When MnFePd3Ni3 (Pmmm) (+0.8% uniaxial strain along [010]) is calculated with DFT (LDA), the electronic density of states near the Fermi level (within about 0.2 eV) is 0.759 states/eV per atom, the degree of spin polarisation around EF is -36.27 % and the maximum local spin moment is 3.600 μ_B. We ran DFT (PBEsol) on a sheet of GaSbTe3 and found that its electronic density of states near the Fermi level (within about 0.2 eV) is 0.351 states/eV per atom.